Computed values

With PBEsol+DMFT, we obtain for a (100) slab of lanthanum iron aluminum oxide LaFe₂AlO₆ in Imm2 (8.4-Å-thick slab) a computed E_gap of 2.85 eV. With hybrid DFT (HSE06), we obtain for a (100) slab of Ga₂BN₂P in Imm2 (4.8-Å-thick slab) a computed E_gap of 1.59 eV.